Computed values

At the LC-ωPBE+SOC level, MgPb4Te2S2Se in C2/m, #12 (remark: doubtful: the cell and its end members may not have kept one structure) shows an energy of mixing from MgPb4S4Se and MgPb4Te4Se in the C2/m structure of 35.95 meV/atom.